First-principles data

Al$_{2}$TeO$_{6}$ [P$\bar{3}$1m, No. 162], biaxially strained by -3% in the (11$\bar{2}$0) plane
functional: DFT (PBEsol)
directional harmonic mean hole mass ⟨1/m$_{h}$*⟩⁻¹: 0.888 m_e
strain energy E$_{s}$: 27.32 meV atom⁻¹
mean in-plane normal stress in the tension-positive convention: -16.06 GPa

WRu3FeSi5 [P4mm]
functional: HSE06 hybrid DFT
formation energy per atom: -0.40 eV per atom

Ca2BiI [R-3m], on the lattice of Sr2BiI
functional: r2SCAN meta-GGA
Debye temperature derived from elastic moduli: 113.5 K

Gd3Ga5O12 [Ia-3d]
functional: r2SCAN meta-GGA
Poisson's ratio ν$_{H}$ in the Hill approximation: 0.286
polycrystalline longitudinal elastic wave velocity v$_{l}$: 6.383 km/s
polycrystalline shear wave velocity: 3.494 km/s
Debye temperature derived from elastic moduli: 508.8 K
experimental value: Poisson's ratio = 0.281 (garnet, single crystal, 298 K, Hill average of single-crystal constants, adiabatic, ultrasonic pulse), longitudinal speed of sound = 6.4 km/s (garnet, single crystal, 293 K, Hill average of single-crystal constants, adiabatic, ultrasonic pulse), transverse speed of sound = 3.528 km/s (garnet, single crystal, 293 K, Hill average of single-crystal constants, adiabatic, ultrasonic pulse), Debye temperature = 520 K

wurtzite-kesterite copper zinc silicon sulfide, biaxially strained by -3% in the (001) plane
functional: MACE-MPA-0 (machine-learned potential)
strain energy E$_{s}$: 13.80 meV atom⁻¹
mean in-plane normal stress in the tension-positive convention: -3.956 GPa

Zn2MoO4 [C2/c], +2.4% uniaxial strain along [010]
functional: WC
computed energy gap: 0.67 eV

Ti$_{6}$Nb$_{3}$FeRu$_{2}$ [Cmmm, No. 65]
functional: HSE06 hybrid DFT
cell volume per atom: 15.6 Å3/atom

Ti$_{6}$Ga$_{2}$Se [Fm$\bar{3}$m, No. 225]
functional: MACE-MPA-0 (machine-learned potential)
formation energy per atom: -0.29 eV per atom

potassium hexachlorocadmate [R$\bar{3}$c, No. 167], biaxially strained by -3% in the (0001) plane
functional: revM06
computed minimum direct band gap: 7.097 eV

BaCaBiF [P4/nmm, No. 129]
functional: BLYP
remark: doubtful: it includes the strain energy of another functional's geometry
formation energy per atom: -2.09 eV per atom

LaSm3N4 [Pm-3m], -3.6% uniaxial strain along [110]
functional: r2SCAN meta-GGA
cell volume per atom: 16.4 Å3/atom

NiGeSe$_{2}$ [P4/nmm, No. 129]
functional: rev-vdW-DF2
DOS within ~0.2 eV of E$_{F}$: 0.402 states/eV per atom

tetragonal strontium stannate, -1.2% strain applied along the [110] axis
functional: r2SCAN meta-GGA
CBM effective mass: 0.30 m_e

Mg2Cd2SSe2Te [Amm2]
functional: PET-OMat-S (machine-learned potential)
formation energy per atom: -0.86 eV per atom

LaCoH$_{6}$ [R$\bar{3}$m, No. 166]
functional: DFT (PBEsol)
cell volume per atom: 8.0 Å3/atom

Hf$_{8}$Ru$_{3}$Pd [P4/mmm, No. 123]
functional: DFT (PBEsol)
formation energy per atom: -0.47 eV per atom